Task: estimate the r2SCAN result for N impurity at the Σ19 (331)/[11̄0] symmetric tilt boundary of fcc Cu (number of solute atoms per unit GB area = 0.9 nm⁻²) (remark: this method missed its lab check).
Answer: solute segregation energy from its most stable site in bulk Cu to the most favourable segregation site (negative for exothermic segregation) -0.70 eV